Calculated properties

orthorhombic YSc₂InN₄ (Cmme); PET-MAD-S 1.6+D3(BJ) (machine-learned potential); heat of formation -1.63 eV per atom
monoclinic Zn₂GeSiN₄ (P2₁), (001)-plane biaxial strain: -1.5%; DFT (PBEsol); d_max from Ge to its first coordination shell 1.853 Å; lattice strain Δd/d0 of the (001) planes 1.139 %